Crystal  Space group  System  Method  Remark  Result
Ta3AsP2  P-6m2  (11-20) slab, t_film = 5.0 Å  HISS  -  computed bandgap 0.00 eV
cubic Laves phase YbFe2  Fd-3m  neutral ytterbium vacancy, 24-site supercell  optB88-vdW  4f moments left out  degree of spin polarisation around E_F -45.63 %; net spin magnetisation per cell 33.43 μ_B; largest atomic spin magnetic moment 2.191 μ_B